Computed values

SCAN predicts that rhombohedral ordered NiGe₀.₂₅Si₀.₇₅ [R3] (remark: doubtful: it includes the strain energy of another functional's geometry) has a formation energy from the elements of -0.3 eV/atom.

DFT (PBE) gives tetragonal Pb₂ZrSnO₆ [P4/mmm] (remark: doubtful: it includes the strain energy of another functional's geometry) a formation energy from the elements of -1.8 eV/atom.

r2SCAN meta-GGA gives monoclinic LuScFe₄O₈ [C2/m] (remark: not the ground state; doubtful: it includes the strain energy of another functional's geometry) a formation energy from the elements of -2.3 eV/atom.

DFT (PBEsol) predicts that monoclinic Ni₃Cu₄ [C2/m] has a formation energy from the elements of 0.0 eV/atom.